Simulation summary

Compound  Method  Cell length a [Å]  c [Å]
L10 NiPt  DFT (PBEsol)  2.683  3.569